With r²SCAN, we obtain for an Al dangling bond (backed by three N) near the interface of Si3N4 on the polar faces of Al0.25Ga0.75N (0.7 Å into the Al0.25Ga0.75N from interface 1, the metal face, (0001), of Al0.25Ga0.75N against Si3N4, total charge 0, reaction: Al• + H2 → Al-H + H) (remark: one path at one site in one model; not checked against measurements) an asymptotic reaction energy (separated reactants to separated products) of 1.02 eV.
Calculations on an unsaturated bond on a Si atom bonded to three O atoms, close to the interface of SiO2 on Si0.5Ge0.5(001) strained to match Si (3.6 Å into the amorphous SiO2 from interface 2, total charge 0, reaction: Si• + HF → Si-F + H) with HSE (remark: one path at one site in one model; not checked against measurements) yield an asymptotic reaction energy (separated reactants to separated products) of -0.99 eV.
Calculations on a near-interface Ge dangling bond with three Ge back-bonds at GeO2/Ge(001) in model 2 (2.3 Å into the Ge from interface 1, total charge 0, reaction: Ge• + H2 → Ge-H + H) with r2SCAN+rVV10 (remark: one path at one site in one model; not checked against measurements) yield an asymptotic reaction energy (separated reactants to separated products) of 1.49 eV.
With HISS, we obtain for Ge_2O≡Ge dangling bond near the Ge(001)/HfO2 interface (0.4 Å into the Ge from interface 2, the lower (001) face of Ge against HfO2, total charge 0, reaction: Ge• + HF → Ge-F + H) (remark: one path at one site in one model; may include a change elsewhere in the stack; not checked against measurements) an asymptotic reaction energy (separated reactants to separated products) of 1.47 eV.
With r2SCAN+rVV10, we obtain for a Si dangling bond (backed by three N) near the interface of Si3N4 on GaN(1-100) (4.5 Å into the amorphous Si3N4 from interface 1, total charge 0, reaction: Si• + H2 → Si-H + H) (remark: one path at one site in one model; not checked against measurements) an asymptotic reaction energy (separated reactants to separated products) of 0.79 eV.
Calculations on a Si dangling bond (backed by two Si and one O) near the interface of SiO2 on Si(001) (1.2 Å into the Si from interface 1, total charge 0, reaction: Si• + HF → Si-F + H) with HISS (remark: one path at one site in one model; not checked against measurements) yield an asymptotic reaction energy (separated reactants to separated products) of -0.36 eV.
Calculations on a near-interface Si dangling bond backed by three C, SiO2 on the polar faces of 4H-SiC, model 3 (0.6 Å into the 4H-SiC from interface 1, the Si face, (0001), of 4H-SiC against SiO2, total charge 0, reaction: Si• + HF → Si-F + H) with HISS (remark: one path at one site in one model; not checked against measurements) yield an asymptotic reaction energy (separated reactants to separated products) of -0.65 eV.
With HSE, we obtain for a Si•(Si₂Ge) dangling bond near the HfO2/SiO2/Si0.5Ge0.5(001) interface with the Si0.5Ge0.5 held to the Si in-plane lattice (0.5 Å into the Si0.5Ge0.5 from interface 1, the upper (001) face of Si0.5Ge0.5 against SiO2, total charge 0, reaction: Si• + H2 → Si-H + H) (remark: one path at one site in one model; the bonds that change differ from those named; this method missed its lab check) an asymptotic reaction energy (separated reactants to separated products) of 1.07 eV.